Simulation summary

Ir(111) (clean), band of the rock of CH2 bonded to C and Ir (mixed with the rock of CH3 bonded to C; 2 modes per cell) at the reacting site after the step ZnEt* → Zn* + Et* (earlier: ZnEt2 dissociates at its bond to Et), 1.0 nm² cell by r2SCAN+rVV10 (remark: noisy force constants; the product may have lower forms) => contrib. of named motion to band 75 %
otherwise H-covered Ge(110), band of the wag of H bonded to B and Ge (mixed with the rock of BH2 bonded to two Ge; twist of BH2 bonded to two Ge; one mode per cell) at the reacting site after the step B2H6(g) → BH3* + BH3(g) (at two bonded surface atoms (bare Ge and bare Ge)), 1.4 nm² cell by r2SCAN+rVV10 (remark: the product may have lower forms) => contrib. of named motion to band 41 %
otherwise H-terminated 4H-SiC(11-20), band of the bend of SiH bonded to three C (mixed with the Si-C stretch of C bonded to four Si; the highest in wavenumber of 3 such; one mode per cell) at the reacting site after the step SiH4(g) → SiH3* + H* (at two bonded surface atoms (bare Si and bare C)), 1.1 nm² cell by r2SCAN+rVV10 (remark: the product may have lower forms) => contrib. of named motion to band 57 %
Mo(110) (clean), band of the skeletal bend at CH bonded to two C and three Mo (the 3rd highest in wavenumber of 5 such; one mode per cell) at the reacting site after the step Pt(MeCp)Me3 → Pt(MeCp)Me2* + Me*, 1.1 nm² cell by r2SCAN+rVV10 (remark: other bonds also changed, which the equation doesn't show; the product may have lower forms) => contrib. of named motion to band 20 %
amorphous InGaZnO4 with 6.9 OH/nm², band of the bend of OH bonded to two Zn (mixed with the Ga-O stretch of OH bonded to Ga; the 3rd highest in wavenumber of 3 such; one mode per cell), 1.2 nm² cell by r2SCAN+rVV10 (remark: one small patch, and a learned potential made the glass) => contrib. of named motion to band 47 %
(101)-oriented alpha-cristobalite SiO2 with 4.9 Q3 Si-OH surface sites per nm², band of the torsion of OH bonded to Hf (one mode per cell) at the reacting site before the step Hf-O-H* + Ti(OMe)4 → Hf-O-Ti(OMe)3* + MeOH (earlier: HfCl4 binds at O-H and loses Cl as HCl, then H2O replaces the grafted group's Cl with OH, releasing HCl (three times)), 1.6 nm² cell by r2SCAN+rVV10 (remark: less sure, as it couples to atoms that were held) => contrib. of named motion to band 76 %
H/Si(001)-(2×1) (fully covered apart from the reacting sites), band of the Si-Ge stretch of GeH3 bonded to Si (mixed with the motion of the slab's own bonds; one mode per cell) at the reacting site after the step Ge2H6(g) → GeH3* + GeH3* (at the two atoms of one dimer (bare Si and bare Sn)), 2.4 nm² cell by r2SCAN+rVV10 (remark: the product may have lower forms; less sure, as it couples to atoms that were held) => contrib. of named motion to band 54 %
hydroxyl-covered monoclinic ZrO2(-111) with 4.5 bridged OH groups per nm², band of the bend of OH bonded to Hf and Zr (mixed with the Hf-O stretch of O bonded to Hf and Zr; bend of OH bonded to Zr; the 2nd highest in wavenumber of 3 such; one mode per cell) at the reacting site after the step O-HfCl3* + H2O → O-HfCl2(OH)* + HCl (earlier: HfCl4 binds at O-H and loses Cl as HCl), 1.3 nm² cell by r2SCAN+rVV10 (remark: the product may have lower forms) => contrib. of named motion to band 38 %
amorphous HfO2 with 6.7 OH/nm², band of the symmetric Hf-O stretch of OH bonded to two Hf (2 modes per cell) at the reacting site after the step O-H* + HfCl4 → O-HfCl3* + HCl, 1.2 nm² cell by r2SCAN+rVV10 (remark: one small patch, and a learned potential made the glass; the product may have lower forms; less sure, as it couples to atoms that were held) => contrib. of named motion to band 80 %
AlN(10-10) surface with each top-layer Al capped by one OH and each top-layer N by one H, band of the bend of OH bonded to Al (2 modes per cell) at the reacting site after the step O-H* + HfCl4 → O-HfCl3* + HCl, 0.9 nm² cell by r2SCAN+rVV10 (remark: the product may have lower forms) => contrib. of named motion to band 75 %
bare W(110), band of the umbrella of CH3 bonded to Si and W (mixed with the antisymmetric deformation of CH3 bonded to Si and W; 2 modes per cell) at the reacting site after the step SiMe3(NMe2) → SiMe3* + NMe2*, 1.1 nm² cell by r2SCAN+rVV10 (remark: the product may have lower forms) => contrib. of named motion to band 74 %
Ru(0001) (clean), band of the wag of H bonded to Ru and Si (mixed with the symmetric Ru-Si stretch of SiH bonded to three Ru; the lower in wavenumber of 2 such; one mode per cell) at the reacting site before the step Cl* + SiH3* → SiH3Cl (earlier: SiH3Cl dissociates at its bond to Cl), 1.0 nm² cell by r2SCAN+rVV10 => contrib. of named motion to band 59 %
β-Si3N4(0001) with 6.0 NH2/nm² and 6.0 NH/nm², band of the scissor of CH2 bonded to C and N (mixed with the antisymmetric deformation of CH3 bonded to N; antisymmetric deformation of CH3 bonded to C; one mode per cell) at the reacting site after the step N-Hf(NH2)(NEtMe)2* + NH3 → N-Hf(NH2)2(NEtMe)* + HNEtMe (earlier: Hf(NEtMe)4 binds at N-H and loses NEtMe as HNEtMe, then NH3 replaces the grafted group's NEtMe with NH2, releasing HNEtMe), 1.5 nm² cell by r2SCAN+rVV10 (remark: the product may have lower forms) => contrib. of named motion to band 52 %